## α-cristobalite SiO$_{2}$(101) surface with 4.9 single silanol groups/nm², reaction O-AlEt2* + N2O → O-AlEt(OEt)* + N2 (oxidant's insertion; following O-H* + AlEt3 → O-AlEt2* + C2H6; the grafted Al is bonded to one O and one OH of the surface), periodic cell with a 1.63 nm² cross section
transition-state theory on RPBE//r2SCAN+rVV10 results
remark: not checked against measurements
log_10 r for barrier crossing from the gas phase (r in s⁻¹ per unoccupied site, p = 1 Torr, T = 100 °C): -19.7
log_10 r for barrier crossing from the gas phase (r in s⁻¹ per unoccupied site, p = 1 Torr, T = 200 °C): -15.0
log_10 r for barrier crossing from the gas phase (r in s⁻¹ per unoccupied site, p = 1 Torr, T = 300 °C): -12.0
log_10 r for barrier crossing from the gas phase (r in s⁻¹ per unoccupied site, p = 1 Torr, T = 400 °C): -9.8